formula  system  functional  remark  result
a free-standing (011) film of 8 cation layers cut from antipolar orthorhombic (Pbca) HfO2  indexed on a 10.0 × 5.2 × 5.0 Å cell, bare  one-shot HSE06 on r2SCAN+rVV10 orbitals and geometries  not checked against measurements  surface energy (mean of both faces) 1.77 J/m²; energy relative to the bulk monoclinic (P21/c) phase 556.2 meV per cation; energy of the crystal that it was cut from relative to the bulk monoclinic (P21/c) phase 56.9 meV per cation
slab model of the monoclinic Hf₀.₅Zr₀.₅O₂ (111) surface (P21/c, free-standing, 8 cation layers)  Hf/Zr alternating plane by plane, after adsorption of 4 H₂O per side per 49 Å² cell  LDA on r2SCAN+rVV10 geometries  the same calculation in r2SCAN+rVV10 missed its lab check  surface energy (mean of both faces, relative to the crystal and free H2O at 0 K) -0.52 J/m²; energy change from the bare film (per H2O taken up, negative if favorable) -1.609 eV